Be<sub>3</sub>SiPS<sub>2</sub>Br<sub>3</sub> in I2<sub>1</sub>2<sub>1</sub>2<sub>1</sub>, #24
functional: HSE06 hybrid DFT
calculated minimum direct band gap: 3.99 eV
calculated E<sub>gap</sub> with SO coupling: 3.86 eV